Calculated properties

With PET-OMat-S (machine-learned potential), we obtain for a (101)-oriented surface of BiU2N2 (I4/mmm) (7.4 Å film) a surface energy of 1.07 J/m2.
Calculations on MnBaS2O8 (P321) with r²SCAN yield a largest spin moment on one atom of 4.444 μB.
With LDA, we obtain for the neutral yttrium vacancy (VY) (next to 3 C) in Y6C2N (C2/m) (36-atom cell, from the pure elements) (remark: doubtful: it includes the strain energy of another functional's geometry) a defect formation energy of 3.74 eV.
With HSE06, we obtain for a (010)-oriented surface of SnAg2RaS4 (I222) (14.5 Å film) a mean distance to the nearest neighbour of 2.525 Å, a distance between the film's outermost nuclei of 14.09 Å and a shortest distance between two atoms of 2.391 Å.
With HSE12s, we obtain for Pt3LaSb (I4mm) a computed band gap of 0.00 eV.
With r²SCAN, we obtain for a (100) slab of Ni3IrB2 (about 11 Å thick ({111} on the underlying cubic axes), with Rh for the outermost Ir) a density of states within about 0.2 eV of the Fermi level of 0.488 states/eV per atom.
Calculations on a neutral hafnium-on-nickel antisite (HfNi) in ordered Hf0.5Zr0.5Ni2 (F-43m) (24-atom cell, from the pure elements) with HSE06 (remark: doubtful: it includes the strain energy of another functional's geometry) yield a defect formation energy of 0.70 eV.
With HSEsol, we obtain for the (010) surface of Pd2Ni3GeSi3 (Amm2) (16.1 Å film) (remark: doubtful: it includes the strain energy of another functional's geometry) a surface energy of 1.85 J/m2.
Calculations on tantalum replacing zinc (TaZn) in chalcopyrite ZnGeAs2 (1 in 8) with mTASK (remark: doubtful: the moment doesn't fit the electron count, so bands are partly filled on this k-mesh) yield a net spin moment of the cell of 1.684 μB and a largest spin moment on one atom of 1.082 μB.
Calculations on neutral hydrogen at an interstitial site (H_i) in AlIn5N2As4 (P3m1) (36-atom cell) with HSE12s yield a density of states within about 0.4 eV of the Fermi level of 0.079 states/eV per atom.
With HSE06, we obtain for a (100)-oriented surface of AgNaF2 (R-3m) (13.6 Å film) a computed band gap of 3.53 eV.
Calculations on a neutral Cu interstitial in UO2 (Fm-3m) (24-atom cell) with LDA (remark: doubtful) yield a density of states within about 0.4 eV of the Fermi level of 1.531 states/eV per atom and a spin polarisation near the Fermi level of 77.55 %.